Simulation summary

gaseous IrH(OH)Cl3 by ωB97M-V//ωB97X-D3(BJ) (remark: strong spin-orbit coupling is left out) -> singlet–triplet gap (E$_{S}$ − E$_{T}$) 15.1 kJ mol⁻¹
gaseous Co(cyclo[C(CHCH3)CHCHCHCH])(EtCp) by PW6B95-D3(BJ)//ωB97X-D3(BJ) -> singlet–triplet gap (E$_{S}$ − E$_{T}$) 30.1 kJ mol⁻¹